Simulation summary

With HSE06-D3(BJ)//r2SCAN+rVV10, we obtain for the ligand transfer F* + SiCl(CH3)3 → Cl* + SiF(CH3)3, which hands Cl to a top Hf atom (originally bonded to 6 F) on amorphous HfF4 (1.39 nm² cell) (remark: not checked against measurements; one site of one small amorphous model) an adsorption energy before reaction (negative if bound) of -0.84 eV, a reaction energy (from the separated reactants to the separated products) of -0.20 eV, a reaction energy (from the separated reactants to the adsorbed products, before desorption) of -1.14 eV and a desorption energy of the gaseous product of 0.94 eV. With r2SCAN meta-GGA, we obtain for cleavage fracture on a (0001) plane decorated with Cr_Ru substitutional defects in hexagonal Ru in P63/mmc (Γ_Cr = 3.95 nm⁻² (1 per 4 primitive 2D cells), cell charge q = 0, cleaved between atomic planes spaced by 2.13 Å) (remark: r2SCAN probably overstates the clean faces' magnetism) a rigid separation energy (at a rigid opening of 2.2 Å) of 5.209 J/m² and a rigid separation energy (rigidly separated, far apart) of 5.727 J/m². Calculations on the ligand transfer F* + SiCl(CH3)3 → Cl* + SiF(CH3)3, which hands Cl to a top Al atom (originally bonded to 2 O and 2 F) on F-terminated α-Al2O3(0001) (10.2 F/nm²) (periodic surface cell, 1.37 nm² in area) with rev-vdW-DF2//r2SCAN+rVV10 (remark: not checked against measurements; the starting site has a lower form) yield an adsorption energy before reaction (negative if bound) of -0.70 eV, a reaction energy (from the separated reactants to the separated products) of -0.15 eV, a reaction energy (from the separated reactants to the adsorbed products, before desorption) of -0.88 eV and a desorption energy of the gaseous product of 0.73 eV. Calculations on an O atom (bonded to 2 Ga and 1 Zn; 3.57 Å from the defect) at interstitial H (charge +1; as a hydroxyl; nearest metals Zn at 2.3 Å, Zn at 2.4 Å, Ga at 2.4 Å, Ga at 2.5 Å and In at 3.0 Å) in amorphous indium gallium zinc oxide with an atomic ratio of In:Ga:Zn = 2:3:1 with r2SCAN meta-GGA (remark: such values missed their lab check; a learned potential made the glass; the sign means little, as η is near 1) yield a quadrupole coupling C_Q of ¹⁷O of -3.62 MHz and a field-gradient asymmetry η of 0.94. Calculations on the gas-phase silylation reaction ReCl5 + SiH4 → Re(SiH3)Cl4 + HCl with r2SCAN-D4//ωB97X-D3(BJ) (remark: not checked against measurements; strong spin-orbit coupling is left out) yield a reaction enthalpy at 298 K of 37.2 kJ/mol. Calculations on a C atom (in C2H5O; bonded to 2 H, O and C) of reacted EtOH (split into C2H5O (on Ti) and H (on Ti)) on uncovered (0001) face of titanium (surface coverage 0.84 nm⁻²) with r2SCAN ΔSCF on r2SCAN+rVV10 geometries (remark: its lab check passed, but had no case like this; other products may be lower) yield a core-level C 1s binding energy (from the Fermi level, calibrated to one measured line) of 286.66 eV. Calculations on I hopping between interstitial positions in trigonal Ni2Al3 in P-3m1 (I on the Al site with that atom kicked out in the ground state, at the highest saddle point for 3D diffusion, where I has 6 Ni and 8 Al neighbors) with r2SCAN meta-GGA yield a vibrational energy ħω of I in the fixed host (lower of two modes across the path) of 15 meV and a vibrational energy ħω of I in the fixed host (higher of two modes across the path) of 20 meV. Calculations on the oxidative addition step Rh(acac)(CO) (g) + HF (g) → RhH(acac)F(CO) (g) (acac: acetylacetonate) with PW6B95-D3(BJ)//ωB97X-D3(BJ) (remark: the same calculation in ωB97M-V missed its lab check on transition metals' reaction enthalpies; a species has a lower, rearranged form) yield a reaction enthalpy at 298 K of -39.5 kJ/mol. Calculations on a C atom (in CH3Zn; bonded to 3 H and Zn) of reacted ZnMe2 (split into CH3Zn (on Co) and CH3 (on Co)) on bare Co(0001) (coverage 1.19 per nm²) with RPBE ΔSCF on r2SCAN+rVV10 geometries (remark: its lab check passed, but had no case like this; other products may be lower; the hole is probably overscreened in this small cell; a charge-transfer final state, so the main line may lie higher) yield a core-level C 1s binding energy (from the Fermi level, calibrated to one measured line) of 283.17 eV. With LDA on r2SCAN+rVV10 geometries, we obtain for a free-standing (010) film of 6 cation layers cut from polar orthorhombic (Pca21) ZrO2 (polar axis c, 2×1 cell, bare, doped with 1 Al for Zr and 1 interstitial H per 54 Å² cell, dopants in the middle layers) (remark: not checked against measurements) a solution energy (taking up corundum and H2O and giving off monoclinic ZrO2) of 0.204 eV per Al and a magnitude of the change on doping in the vacuum-level step of 0.11 eV. Calculations on the reactant complex of the gas-phase protolysis Ru(Me-amd)2(CO)2 + (CH3)2NNH2 → Ru(CH3N(CH3)NH)(Me-amd)(CO)2 + HMe-amd (singlet; HMe-amd: N,N'-dimethylacetamidine, Me-amd: N,N'-dimethylacetamidinate) with PBE0-D3(BJ)//ωB97X-D3(BJ) (remark: not checked against measurements) yield an enthalpy at 298 K relative to the separated reactants of -27.6 kJ/mol. With r2SCAN+rVV10, we obtain for layered hexagonal Al0.75Sc0.25N (layers constrained to be planar) co-doped with 2.08% Hf on the cation sublattice and 2.08% C on the anion sublattice (no applied stress, one SQS realization with cell contents Al35Sc12HfCN47) an effective coordination number of N of 4.6, a mean bond length of N of 2.001 Å, an effective coordination number of C of 4.9 and a mean bond length of C of 2.017 Å. With HSE06 ΔSCF on r2SCAN+rVV10 geometries, we obtain for an N atom (in C9H17N2Zr; bonded to 2 C and Zr, and to Hf of the surface; one of 2 alike) of the adsorbed product of the step ZrCp(NMe2)3 → Zr(C5H5)(NMe2)2* + NMe2* on clean (-111) face of HfO2 in the monoclinic phase (surface coverage 0.76 nm⁻²) (remark: not checked against measurements; the product may have lower forms) a core-level N 1s binding-energy shift (relative to N bonded to 2 C and Zr in gaseous ZrCp(NMe2)3, a mean over 3 such atoms) of 0.71 eV. Calculations on Y diffusing by the vacancy mechanism in cubic NiSi2 in Fm-3m (substitutional on the Ni site, paired with V_Ni) with optB86b-vdW on r2SCAN geometries (remark: not checked against measurements; the host rearranges differently round the pair and the lone vacancy; in the lowest pair an atom of Si has filled the Ni vacancy and left its own site empty) yield a solute-vacancy binding energy (positive if they attract) of 2.52 eV. Calculations on the gas-phase protolysis TaHCp2Cl2 + HCl → TaCp2Cl3 + H2 with ωB97X-D3(BJ) yield an activation entropy at 298 K and 1 bar (from separated reactants, singlet path) of -163.5 J/(mol K) and a zero-point contribution to the activation enthalpy (from separated reactants, singlet path) of 4.6 kJ/mol. Calculations on the removal of one surface atom as SiF2(g) on Si(111):F with one F on every top-layer Si atom, plus 3.5 adsorbed F per nm² (periodic surface cell, 1.15 nm² in area) with rev-vdW-DF2//r2SCAN+rVV10 (remark: not checked against measurements; a rebuilt layer, which a real surface needn't reach; an upper bound) yield a removal energy (at the easiest site found, with any ligands taken from the surface) of 1.91 eV.